Q: What does r²SCAN give for the (100) surface of In8Ga3AlAs12 (space group I-4)?
A: The surface energy is 0.87 J/m².